First-principles data

1. trigonal ordered HgSe0.5Te0.5 (P3m1): PBEsol0 (remark: doubtful: the k-mesh, or the interpolation on it, may be too coarse) calculated band gap 0.63 eV
2. CuSe, 2D form: PBE density of states within about 0.2 eV of the Fermi level 0.757 states/eV per atom
3. orthorhombic Ta3Al5 (Pmmm): PET-OMAD-S (machine-learned potential) bulk modulus 143 GPa
4. cubic LiIn (Pm-3m): r²SCAN mean Fermi velocity 12.86 10⁵ m/s, energy relative to the Fd-3m structure 18.42 meV/atom
5. trigonal Pb2V2Te5 (P-3m1): rVV10 formation energy -0.17 eV per atom
6. tetragonal CaMnF4 (I4/mcm): PBE lowest optical phonon at the zone centre (negative if imaginary) -72.40 cm⁻¹
7. BaCaTi2O6 (P4/mmm), +1% biaxial strain in the (001) plane: PBEsol lattice constant a 3.947 Å, lattice constant c 7.754 Å, density 5.073 g/cm³, mean distance to the nearest neighbour 2.103 Å, shortest distance from Ti to its first shell of neighbours 1.882 Å, longest distance from Ti to its first shell of neighbours 1.995 Å
8. trigonal ordered Hf0.5Ti0.5S2 (P-3m1), (0001) in-plane biaxial strain of +2%, no out-of-plane cell relaxation: optB88-vdW energy relative to the unstrained cell 8.039 meV/atom, mean in-plane stress, positive in tension 3.150 GPa
9. Mn3Ge (P63/mmc), +3.6% biaxial strain in the (10-10) plane, other dimensions held: PBE mean distance to the nearest neighbour 2.503 Å, shortest distance from Ge to its first shell of neighbours 2.566 Å, longest distance from Ge to its first shell of neighbours 2.766 Å
10. T-La2CuO4 (I4/mmm), +2% uniaxial strain along [001]: PBEsol density of states within about 0.2 eV of the Fermi level 0.146 states/eV per atom, energy relative to the unstrained cell 3.152 meV/atom, uniaxial stress, positive in tension 4.045 GPa
11. ZrTiMoN3 (P3m1): MACE-MPA-0 (machine-learned potential) bulk modulus 241 GPa
12. hexagonal YCl3 (P63/m), under an applied pressure of 3 GPa: vdW-DF-C09 (remark: doubtful) hole mass (harmonic mean over directions) 2.109 m_e